We ran MS-B86bl on Ru incorporated on the Cr sublattice in Cr-Ir compound Cr3Ir [Pm-3n] (1 in 24) and found that its density of states within about 0.4 eV of the Fermi level is 1.245 states/eV per atom.
We ran r²SCAN+D3(BJ) on an isolated sheet of molybdenum rhenium sulfide MoReS4 [Pm] (2 layers) and found that its ionization potential is 4.86 eV.
We ran r²SCAN+rVV10 on the Sc-Pd-Al compound Sc4Pd2Al [R-3m] and found that its density of states within about 0.2 eV of the Fermi level is 0.733 states/eV per atom.
When Ga substituting for Si (12-fold site) in Ti10Si7 [P-31m] (1 in 14) is calculated with PET-MAD-S 1.6 (machine-learned potential), the substitution energy is 0.79 eV.
We ran MGGAC on the hafnium chromium phosphide HfCrP [P-62m] and found that its density of states within about 0.4 eV of the Fermi level is 0.691 states/eV per atom.
When the (100) surface plane of gallium aluminum oxide Ga2Al3O8 [C2/m] (4.5 Å film) is calculated with r²SCAN+D3(BJ), the work function is 6.62 eV.
When Na incorporated on the Sr sublattice in strontium ruthenium zinc oxide Sr2RuZnO6 [C2/m] (1 in 8) is calculated with r2SCAN (remark: doubtful: two programs disagree under PBEsol), the substitution energy is 4.53 eV.
When a neutral Ge antisite on the Si site in SnGeSi2O8 [P-4] (24-atom cell, from the pure elements) is calculated with r²SCAN+D3(BJ)-ATM, the formation energy is 3.77 eV.
We ran vdW-DF on the (11-20) surface plane of karelianite (V2O3) (9.5 Å film) and found that its work function is 3.98 eV. As measured, V2O3 (R-3c) has a work function of 4.9 eV (average for clean surface).
When Ga2In3As2Sb3 [Imm2] is calculated with r²SCAN+SOC, the calculated gap between filled and empty levels is 0.016 eV.
We ran PBEsol on a neutral O monovacancy in barium thallium niobium oxide Ba2TlNbO6 [R-3] (30-atom cell, from the pure elements) and found that its formation energy is 2.24 eV.
We ran r²SCAN+D3(BJ) on an isolated sheet of niobium palladium telluride NbPdTe2 [P2_1/c] (1 layer) and found that its cleavage energy is 0.49 J/m².
When the Sr-Rh-Zn-Sn compound Sr2Rh4ZnSn3 [P-4m2] is calculated with PBEsol, the bulk modulus is 103 GPa.
We ran PBEsol on Ge incorporated on the Bi sublattice (11-fold site) in a sheet of Cu-Bi compound CuBi (1 in 16) and found that its density of states within about 0.4 eV of the Fermi level is 0.338 states/eV per atom.
When a neutral Cu interstitial in Ga6Al2N5P3 [Cm] (32-atom cell) is calculated with r2SCAN, the largest shift of a host atom is 0.182 Å.
When a neutral Ag monovacancy in lanthanum nickel silver silicide LaNiAgSi2 [P4/nmm] (30-atom cell, from the pure elements) is calculated with PET-OMat-S (machine-learned potential), the formation energy is 1.35 eV.
When the (10-10) surface plane of Mg-In compound Mg5In [R32] (9.5 Å film) is calculated with PBEsol, the density of states within about 0.2 eV of the Fermi level is 0.449 states/eV per atom.
We ran PBEsol on the potassium lithium oxide KLiO [Cmce] and found that its calculated band gap is 2.60 eV.
When a (10-10) film of MgSc2SnO6 (about 9 Å thick (on the ordered crystal's own axes)) is calculated with SOGGA, the electron affinity is 3.95 eV.
We ran MS0 on the (11-20) surface plane of Sn2Pb3S2Se3 [R3m] (8.4 Å film) (remark: doubtful: the cells may differ in a second way, such as a distortion that only some of them made, so their differences needn't come from the stated change) and found that its calculated smallest direct gap is 1.235 eV.
When the (101) surface plane of europium iron silicide EuFe2Si2 [I4/mmm] (3.6 Å film) is calculated with PBEsol, the work function is 4.75 eV.
When ZrHfCN [I-4m2] is calculated with r2SCAN, the volume is 12.3 Å³ per atom.
When the (110) surface plane of Mg-Au-Ga compound MgAu8Ga2 [C2/m] (7.7 Å film) is calculated with r2SCAN, the density of states within about 0.2 eV of the Fermi level is 0.239 states/eV per atom.
We ran r2SCAN on the potassium thallium silver hydride K2TlAgH4 [Imm2] and found that its onset of strong absorption (10 per μm) is 2.429 eV, its reflectance at 589 nm is 26.97 %, its refractive index at 589 nm is 3.161, its extinction coefficient at 589 nm is 0.004, its refractive index at 193 nm is 1.296 and its extinction coefficient at 193 nm is 1.037.
When cubic Zr2C is calculated with HSE06 (remark: doubtful: it includes the strain energy of another functional's geometry), the formation energy is -0.79 eV per atom.
We ran LAK on a neutral In monovacancy in rubidium lithium indium fluoride Rb2LiInF6 [Fm-3m] (40-atom cell) and found that its net spin moment of the cell is 3 μB and its largest spin moment on one atom is 0.360 μB.
We ran TM on Se incorporated on the Mo sublattice in cubic perovskite MoBaO3 (1 in 8) (remark: doubtful: it includes the strain energy of another functional's geometry) and found that its substitution energy is 5.42 eV.
When vanadium incorporated on the Nb sublattice (site 2 of 4) in MoNb4CN4 [P3m1] (1 in 16) is calculated with r²SCAN+SOC, the density of states within about 0.4 eV of the Fermi level is 0.170 states/eV per atom.
We ran PBEsol on the Mg-Ag-Cu compound Mg5Ag4Cu [P4/mmm] and found that its density of states within about 0.4 eV of the Fermi level is 0.277 states/eV per atom.
We ran r²SCAN+SOC on the (010) surface plane of ZnCd3S3Te [Cm] (6.2 Å film) (remark: doubtful: it includes the strain energy of another functional's geometry) and found that its surface energy is 0.32 J/m².
We ran r2SCAN on neutral interstitial He in barium platinum arsenide Ba3PtAs4 [Immm] (40-atom cell) and found that its largest shift of a host atom is 0.028 Å.
We ran r2SCAN on the (10-10) surface of TiTaC2 [P-3m1] (3.6 Å film) and found that its surface energy is 3.04 J/m².